DFT results

| formula | symmetry | case | expt. | theory | remark | result |
|---|---|---|---|---|---|---|
| Sb2CO5 | Imm2, #44 | at a pressure of 3 GPa | - | PBE+D3(BJ) | - | CBM effective mass 0.58 m0 |
| Fe3Ni5Zn2 | P4/mmm | +4.5% shear strain between [100] and [001] | - | GGA-PBE | - | magnetic moment 1.02 μB per atom |
| molybdenum cobalt silicide MoCoSi | F-43m, #216 | - | - | GGA-PBEsol | - | ρ_calc 7.338 g/cm^3; average distance from each atom to its closest neighbor 2.378 Å; lattice parameter a 5.492 Å; average Mo-site bond length (4 nearest neighbors) 2.378 Å |
| sodium titanium manganese oxide Na4Ti3Mn2O12 | P-3, #147 | - | - | PBE+U | - | V/N 11.1 A^3/atom |
| delta′-Ti2N | I41/amd | +1.5% biaxial strain in the (001) plane | unstrained Ti2N (P42/mnm): density = 4.913 g/cm³ (X-ray density); unstrained Ti2N (delta', ThSi2 type, I41/amd): a = 4.198, c = 8.591 Å (298 K, composition about 38 at.% N) | GGA-PBEsol | - | lattice parameter a 4.170 Å; lattice parameter c 8.698 Å; ρ_calc 4.821 g/cm^3; average distance from each atom to its closest neighbor 2.020 Å; min. Ti–1NN distance 2.020 Å; maximum distance from Ti to its first-shell neighbors 2.090 Å |
| intermetallic TiMo | Cmmm, #65 | +2.25% shear, axes [100] and [010] | - | WC | - | near-Fermi-level density of states (DOS, window half-width ≈ 0.2 eV) 1.143 states/eV per atom; Fermi-surface average of v_F 4.631 10⁵ m/s |
| Ge3Si2 | R3m | -1.6% biaxial strain in the (0001) plane | - | GFN1-xTB (tight binding) | - | strain energy 6.094 meV atom⁻¹; mean in-plane normal stress in the tension-positive convention -2.669 GPa |
| awaruite (Ni3Fe) | - | (001) biaxial strain, ε = +3% | unstrained Ni3Fe (Cu3Au type (L1_2), Pm-3m): ordered moment = 2.97 μB (for Fe, 298 K, neutron diffraction and magnetization) | LAK | - | near-Fermi-level density of states (DOS, window half-width ≈ 0.2 eV) 0.524 states/eV per atom; spin polarization around the Fermi energy -49.79 %; highest spin moment of any atom 3.345 μ_B; strain energy 13.98 meV atom⁻¹; mean in-plane normal stress in the tension-positive convention 6.105 GPa |
| SnPtS2Se2 | - | freestanding sheet, in-plane strain: +1.6%, biaxial | - | HSE | - | ionization potential (IP) 6.24 eV |
| Bi2Ga2As3Br3 | - | freestanding sheet, keeping the Bi2In2As3Br3 lattice | - | HSE06@PBE | doubtful | conduction band minimum below the vacuum level 4.90 eV |
| ordered In0.5Ga0.5P | Pmn21, #31 | (001) biaxial strain, ε = -0.75% | - | GGA-PBE | - | strain energy 0.885 meV atom⁻¹; mean in-plane normal stress in the tension-positive convention -0.809 GPa |
| ordered Mg0.5Hg0.5Se | R3m, #160 | (10-10) biaxial strain, ε = +2% | - | PET-OMat-S (machine-learned potential) | - | strain energy 4.512 meV atom⁻¹; mean in-plane normal stress in the tension-positive convention 1.258 GPa |